Q: What does LDA (VWN) give for Ni4CuIn [F-43m]?
A: The density of states within about 0.2 eV of the Fermi energy is 0.954 states/eV per atom.

Task: estimate the DFT (PBEsol) result for InB3P3As [Cm] (at 6 GPa).
Answer: density of states within about 0.2 eV of the Fermi energy 0.083 states/eV per atom

Q: What does hybrid DFT (HSE06) give for LuCo2As2 [I4/mmm]?
A: The density of states within about 0.2 eV of the Fermi energy is 0.231 states/eV per atom, the DOS spin polarization near EF is 0.54 % and the highest spin magnetic moment among all atomic sites is 1.117 μ_B.

Task: estimate the rMGGAC result for Mg5Pd4Pt [P4/mmm] (remark: doubtful).
Answer: density of states within about 0.2 eV of the Fermi energy 0.268 states/eV per atom

Q: What does hybrid DFT (HSE06) give for Sc2SbSe [R-3m]?
A: The density of states within about 0.2 eV of the Fermi energy is 0.380 states/eV per atom and the mean carrier speed at the Fermi energy is 6.169 10⁵ m/s.

Q: What does HSE06+D3(BJ) give for V3Se2Te4 [P3m1] (FM)?
A: The density of states within about 0.2 eV of the Fermi energy is 0.110 states/eV per atom, the DOS spin polarization near EF is 20.44 % and the highest spin magnetic moment among all atomic sites is 1.477 μ_B.

Q: What does DFT (r2SCAN) give for MoCr4Al [F-43m]?
A: The density of states within about 0.2 eV of the Fermi energy is 0.547 states/eV per atom.

Task: estimate the AM05 result for Ge5Sn [Cmmm].
Answer: density of states within about 0.2 eV of the Fermi energy 0.444 states/eV per atom

Q: What does hybrid DFT (HSE06) give for Nb2AuAl [I4/mmm]?
A: The density of states within about 0.2 eV of the Fermi energy is 0.452 states/eV per atom and the mean carrier speed at the Fermi energy is 5.702 10⁵ m/s.

Q: What does WC give for HfPd2Cu [P4/mmm]?
A: The density of states within about 0.2 eV of the Fermi energy is 0.314 states/eV per atom and the mean carrier speed at the Fermi energy is 6.210 10⁵ m/s.

Task: estimate the optB88-vdW result for Sc2PdSb3 [P-4m2] (-0.75% (001) biaxial strain).
Answer: density of states within about 0.2 eV of the Fermi energy 0.613 states/eV per atom

Q: What does DFT-LDA give for CaIrSn2 [Cmcm] (under +3% shear between [010] and [001])?
A: The density of states within about 0.2 eV of the Fermi energy is 0.394 states/eV per atom.